Calculated properties

| formula | system | theory | remark | quadrupole coupling C_Q of ²H [MHz] | field-gradient asymmetry η |
|---|---|---|---|---|---|
| am-InGaZnO<sub>4</sub> | H atom (of a hydroxyl; nearest O at 0.991 and 1.74 Å; its O has Ga at 2.09 Å (which has 5 O), In at 2.11 Å (5 O), Zn at 2.23 Å (5 O)) at interstitial H (charge +1; as a hydroxyl; nearest metals In at 2.5 Å, Ga at 2.6 Å, Ga at 2.7 Å, Zn at 2.7 Å and In at 3.0 Å) | LAK on r2SCAN geometries | such values missed their lab check, which had only other elements; a learned potential made the glass | 0.214 | 0.07 |